Calculated properties

| compound | space group | functional | remark | net magnetization [μB/atom] |
|---|---|---|---|---|
| CoCs3NbO5 | P21/m | r²SCAN+U | - | 0.00 |
| AlNi2O6Sb | R3 | r²SCAN+U | - | 0.00 |
| RbHF2·H2O | Pc | r²SCAN | - | 0.00 |
| GdCu4In | F-43m | r²SCAN | - | 0.00 |
| Cd3NpPd2 | P6/mmm | GGA-PBE | - | 0.80 |
| O3SmV | Pnma | GGA-PBE | 4f moments left out | 0.00 |
| Sm(OH)S·H2O | Pm | vdW-DF-cx | 4f moments left out | 0.00 |
| BeEuO2 | Cmce | GGA-PBE | - | 1.75 |
| Cu2GdGe2Lu | Pmn21 | r²SCAN | - | 1.18 |
| KS2Ta | P63/mmc | r²SCAN | - | 0.00 |
| antifluorite dilithium selenide | - | r²SCAN | - | 0.00 |
| B6Ca2Ir9 | R-3m | r²SCAN | - | 0.00 |